| crystal | space group | case | functional | local magnetic moment on Zn [μ_B] | Ω_rel [Å^3] | d_min(Zn-C) [Å] | d_min(Zn-Al) [Å] |
|---|---|---|---|---|---|---|---|
| AlTa2C | P63/mmc | zinc atom occupying a tantalum lattice site | r2SCAN | 0 | -0.4 | 2.33 | 2.69 |